Simulation summary

rhombohedral Ti$_3$VS$_6$ in R$\bar{3}$
functional: GGA-PBEsol
electronic density of states near the Fermi level (within about 0.2 eV): 0.578 states/eV per atom
spin polarisation in the vicinity of the Fermi level: 16.28 %
max. atomic spin moment m$_s$: 1.487 Bohr magnetons

cubic V$_3$Mo$_5$ in Im$\bar{3}$m
functional: GGA-PBEsol
electronic density of states near the Fermi level (within about 0.2 eV): 0.538 states/eV per atom
shear modulus (VRH average): 95.71 GPa
Hill Young's modulus E$_H$: 255.1 GPa
C$_{11}$: 445.6 GPa
C$_{12}$: 158.8 GPa
C$_{44}$: 72.61 GPa